First-principles data

When the (11-20) facet of trigonal Ga2NAs in P3m1 (5.4 Å thick film) is calculated with r2SCAN+rVV10, the ionization energy is 5.27 eV. We ran PBE0@PBE on monoclinic Ga2S3 and found that its theoretical lowest direct band-gap energy E_dir is 3.651 eV. Experiment gives it a band gap of 3.4 eV. We ran PBEsol on a gold dopant on a germanium site (Au(Ge)) in alpha-GeTe ((0001)-oriented, in-plane biaxial strain of -1.5%, 1 of 16 sites doped) (remark: doubtful) and found that its energy of substitution is 0.36 eV. When Al substituting for Si (site 1 of 4) in ZrTi3Si4 in Pm (3.12% Al) is calculated with r²SCAN, the density of electronic states g(E) within roughly 0.4 eV on either side of the Fermi level is 0.358 states/eV per atom.